Computed values

Sn3MgO4 (Amm2) | r²SCAN+rVV10 | formation energy -1.69 eV/atom
Mo2Si3C5 (R3m), uniaxial strain ∥ [0001]: -1% | HISS | volume per atom 11.0 A^3/atom
GeSi3O8 (Pmmm) | HSE06 | theoretical minimum direct band gap 6.220 eV
Hf2B (R3m) | PBEsol | D(E) averaged from about 0.2 eV below to about 0.2 eV above EF 0.572 states/eV per atom
Al2GaIn2N5 (R3m), uniaxial strain ∥ [1-100]: -1% | r²SCAN | lowest zone-center optical phonon frequency (negative if imaginary) 61.80 cm⁻¹
Zn3Ni2Ru (P4/mmm) | MACE-MPA-0 (machine-learned potential) | elastic constant C44 102.4 GPa | Poisson's ratio νH in the Hill approximation 0.362
CsRbInBr5 (Pmmm) | PBEsol (remark: doubtful: the cell and its end members may not have kept one structure) | enthalpy of mixing ΔH_mix from the P4/mmm end members Cs2InBr5 and Rb2InBr5 0.057 meV atom⁻¹
AlGa2P2Sb (Cm) | r²SCAN | Sb-site bond length averaged over the 4 nearest neighbours 2.617 angstrom
Ca5TeSe4 (Immm), under 0.5 GPa pressure | r²SCAN (remark: without LO-TO splitting) | highest-frequency Γ mode without LO–TO splitting 245 cm⁻¹
Au4Cr (C2/m), +4.5% equibiaxial strain in (001) | r²SCAN | magnetic moment per atom 0.00 μB/atom
PbRbSbBr6 (P312) | HSE06 | highest Γ-point phonon frequency of the simulation cell 157.5 cm⁻¹
SnGe5SiC (Pm) | PBEsol | volume per atom 20.5 A^3/atom
ZrTiAu8 (P4/m) | HSE06 | D(E) averaged from about 0.4 eV below to about 0.4 eV above EF 0.380 states/eV per atom | highest Γ-point phonon frequency of the simulation cell 207.3 cm⁻¹ | enthalpy of mixing ΔH_mix from the I4/m end members TiAu4 and ZrAu4 1.061 meV atom⁻¹
Ag2MgBaSi (I-4m2) | HISS (remark: without LO-TO splitting) | highest-frequency Γ mode without LO–TO splitting 219 cm⁻¹
HgCd2Mg3Te6 (P3m1) | r²SCAN | ρ 5.055 g/cm^3 | average nearest-neighbor distance ⟨dNN⟩ 2.816 angstrom | cell length a 4.609 angstrom | cell parameter along the c axis 22.57 angstrom | Te-site bond length averaged over the 4 nearest neighbours 2.822 angstrom
MnPb2O2Cl2 (I4/mmm) | rVV10 (remark: without LO-TO splitting) | highest-frequency Γ mode without LO–TO splitting 421 cm⁻¹
Al2Mo3W3C4 (P3m1) | r²SCAN | volume per atom 12.4 A^3/atom
InAuGeO4 (I-4), in the AgInGeO4 lattice | PBEsol | D(E) averaged from about 0.2 eV below to about 0.2 eV above EF 0.430 states/eV per atom
In3V4 (P6/mmm) | HSE06 (remark: not the ground state; doubtful) | lowest zone-center optical phonon frequency (negative if imaginary) -178.1 cm⁻¹
Co5Nb (F-43m), under 6 GPa pressure | PET-OMat-S (machine-learned potential) | lowest zone-center optical phonon frequency (negative if imaginary) 42.06 cm⁻¹
BaSr2BN3 (P4/mmm) | PET-OMAD-S (machine-learned potential) | volume per atom 18.4 A^3/atom
La2AsSe (P4/mmm) | HSE06 | Debye temperature (elastic) 283.9 K
Al2BP2As (P3m1), +1% biaxial strain in the (0001) plane, other dimensions held | B3LYP | theoretical electronic band gap 2.49 eV
In2ZnCu2Se4S (Cm) | SevenNet-0 (machine-learned potential) | compression modulus 51 GPa